First-principles data

MACE-MPA-0 (machine-learned potential) predicts that EuS (110) [Fm-3m] (6.1 Å film) has a surface energy γ of 0.90 J m⁻².